DFT results

crystal, space group, system, functional, remark, result
Ni2In3, "P-3m1, No. 164", "Ti_Ni defect, 1 in 12", r²SCAN, -, density of states within about 0.4 eV of the Fermi level 0.395 states/eV per atom
D019 Co3Pt, -, "(0001)-oriented surface, 6.1 Å film", HSEsol, -, theoretical band gap 0.0 eV
Ag2Al2STe3, "C2, No. 5", -, PBE0, -, theoretical widest gap near the Fermi level 2.813 eV; theoretical gap between filled and empty levels 2.813 eV
Ni5SiSe2, -, "V_Se (q = 0) defect in a sheet, 32-atom cell, from the pure elements", r2SCAN+rVV10, -, formation energy 2.2 eV
SrPd2Sb, "Pnma, No. 62", -, r2SCAN+SOC, doubtful: it includes the strain energy of another functional's geometry, formation energy -0.8 eV/atom
Ti2Co2NiSi4, "P-3m1, No. 164", "(11-20)-oriented surface, 7.6 Å film", HSE06, -, density of states within about 0.2 eV of the Fermi level 0.425 states/eV per atom
Zr2Ni2GaSb, "I-42d, No. 122", "(110)-oriented surface, 4.2 Å film", HSE06, -, theoretical band gap 0.2 eV
Sc4Al2As5Se, P1, -, MACE-MPA-0 (machine-learned potential), -, volume 20 Å³/atom